Computed values

Task: estimate the HSE06-D3(BJ) on r²SCAN+rVV10 geometries result for one CH4 molecule on free-standing monolayer h-BN with a pyrene-shaped 16-atom pore (four fused rings) whose 10 edge atoms are each terminated by one H (side-asymmetric relaxed defect, upper side defined by convention) (remark: r2SCAN+rVV10 missed its lab check on the few such cases measured; the top lies outside the opening, and another way may avoid it; partly strain, at r2SCAN+rVV10's lattice constant; only a gas that has settled in a well meets a barrier).
Answer: energy at the translocation transition state relative to the isolated gas species and membrane -0.098 eV

Task: estimate the HSE06 on r²SCAN geometries result for an O atom (bonded to 1 In and 2 Ga; to 2 In and 2 Ga without the defect; 3.34 Å from the defect) at an O vacancy holding one H (charge -1; as H on metal; the missing O was bonded to 1 In and 2 Ga; nearest metals Ga at 1.7 Å, Ga at 2.1 Å, Ga at 2.5 Å, In at 3.2 Å and In at 3.4 Å) in a-InGaZnO (In:Ga:Zn = 1:2:1) (remark: such values missed their lab check; a learned potential made the glass; metals trap two of the electrons, and in HSE06 such forms are almost never as stable as charge +1; includes a lasting rearrangement of the glass).
Answer: nuclear quadrupole coupling constant C_Q of ¹⁷O 4.88 MHz

Q: What does DD-r²SCAN give for the Cl-H pair (Cl_C–H_i) in 4H-silicon carbide in P63mc (C(k) site, total magnetization 0 μ_B (q = +2) and 1 μ_B (q = +1))?
A: The ΔQ (+2/+1) is 1.63 amu^½ Å and the maximum atomic displacement between charge states +2 and +1 is 0.28 angstrom.

Task: estimate the RPBE//r²SCAN+rVV10 result for the etch step *RuO2 + *Cl → RuO2Cl(g) (the Ru is an adatom, and takes Cl from the terrace) on Ru(10-10) with a terrace Cl coverage of 1.1 nm⁻² (cell area 0.92 nm²) (remark: not checked against measurements; its electronic state is in doubt; r2SCAN+rVV10's magnetism here may be an artefact).
Answer: reaction energy with the adsorbed products as the final state 0.52 eV

Task: estimate the r²SCAN+rVV10 result for a gain peak (mostly the antisymmetric deformation of CH3 bonded to N) in the infrared difference spectrum (after less before, reacting groups only, field normal to the surface, 20 cm-1 line width) of the step O-HfCl3* + MeNH2 → O-HfCl2(NHMe)* + HCl (earlier: HfCl4 binds at O-H and loses Cl as HCl) on α-cristobalite SiO2(101) with 4.9 single silanols per nm² (1.6 nm² cell) (remark: not checked against measurements; the product may have lower forms).
Answer: height-matched single-line IR intensity gained per simulation cell 6.8 km/mol

Q: What does r²SCAN on r²SCAN+rVV10 geometries give for a Br atom (bonded to Si, and to Hf of the surface) of intact adsorbed SiBr4 on am-HfO2 with a surface OH concentration of 6.7 per nm² (θ = 0.84 nm⁻²) (remark: one small patch, and a learned potential made the glass; at best metastable, as a reacted form is lower)?
A: The ground-state q_Bader(Br) is -0.65 e, the final-state partial charge on Br from Bader analysis, including the charge of the core hole is 0.04 e and the adsorbate Bader electron gain in the core-hole state (overstates charge transfer) is 0.17.

Task: estimate the r2SCAN result for an O atom (bonded to 3 In; 2.16 Å from the defect) at interstitial H (charge -1; as a hydroxyl; nearest metals In at 2.4 Å, Zn at 2.5 Å, In at 2.7 Å, In at 2.9 Å and In at 2.9 Å) in amorphous indium-zinc oxide (5:1 In:Zn) (remark: not checked against measurements; a learned potential made the glass; it may ionize in a larger cell; metals trap two of the electrons, and in HSE06 such forms are almost never as stable as charge +1; without the cell's charged background, about 0.2 eV higher per unit of positive charge; with the core hole its sign may differ).
Answer: initial-state O 1s binding energy relative to the average for oxygen in the defect-free film 0.16 eV and initial-state O 1s core-level shift (CLS) from the same atom's binding energy in the pristine structure 0.29 eV

Q: What does r2SCAN give for a Hf atom (bonded to 6 O at 2.11 to 2.70 Å and 1 Hf at 3.16 Å; 2.0 Å from the defect's centre; 5.1 Å into the orthorhombic Hf0.5Zr0.5O2 from the electrode's outer plane that the polarization points towards) at an O vacancy (4.4 Å into the orthorhombic Hf0.5Zr0.5O2 from the electrode's outer plane that the polarization points towards) in a stack of TiN(111)/orthorhombic Hf0.5Zr0.5O2/TiN(111) stack (remark: one small model of the interface; the stack's own moments are left out)?
A: The q_Bader(Hf) in the ground state is 1.67 e.

Task: estimate the optB88-vdW//rev-vdW-DF2 result for the reaction SiH2Cl2* → SiHCl2* + H* on Si-terminated Mo3Si(110) precovered with 8.9 Si per nm² (1.35 nm² cell) (remark: not checked against measurements).
Answer: ΔE_rxn (species adsorbed separately) -0.78 eV

Q: What does LAK on r²SCAN geometries give for an O atom (bonded to 1 Ga and 3 Zn at 1.85 to 2.28 Å) in amorphous gallium-zinc oxide (1:1 Ga:Zn) (pristine, quenched model 4) (remark: such values missed their lab check; a learned potential made the glass)?
A: The nuclear quadrupole coupling constant C_Q of ¹⁷O is 4.11 MHz.

Q: What does r²SCAN with semicore states give for an In atom (bonded to 6 O at 2.06 to 2.44 Å) in a-InGaZnO (In:Ga:Zn = 2:1:2) (pristine, quenched model 7) (remark: such values missed their lab check, which had only other elements; a learned potential made the glass)?
A: The indium-115 quadrupolar coupling C_Q is 259 MHz.

Q: What does PBE0-D3(BJ)//ωB97X-D3(BJ) give for the reactant complex of the gas-phase ligand exchange NbCp(CO)4 + Al(CH3)3 → Nb(CH3)(CO)4 + Al(CH3)2Cp (calculated as a singlet) (remark: not checked against measurements)?
A: The H − H(separated reactants) at 298 K is -22.3 kJ mol⁻¹.